Computed values

clean (110) facet of W, MoCl5 adsorbed on a full inhibitor layer of iodoethane (bound by EtI → C2H4* + I* + ½ H2; 2.7 per nm²), less one molecule per cell,, in-plane cell area 1.48 nm², pressure of the gas 10 Pa / transition-state theory on optB88-vdW//r²SCAN+rVV10 (remark: not checked against measurements; the inhibitors move aside, over an unknown barrier; the reference layer relaxed to a lower form; with estimated vibrations) / log10(equilibrium coverage) of the molecularly adsorbed species at 400 °C, as a fraction of sites and with reactions neglected 0.0
OH-terminated amorphous SiO$_2$ (4.1 OH nm⁻²), (cyclopentadienyl)indium adsorbed on a full inhibitor layer of (dimethylamino)trimethylsilane (bound by SiMe3(NMe2) + H* → SiC3H9* + C2H7N; 2.8 per nm²), less one molecule per cell,, in-plane cell area 1.45 nm², pressure of the gas 10 Pa / transition-state theory on r²SCAN+rVV10 (remark: not checked against measurements; one patch of a glass that a learned potential made; the slab has a lower form; with estimated vibrations) / log10(equilibrium coverage) of the molecularly adsorbed species at 250 °C, as a fraction of sites and with reactions neglected -7.4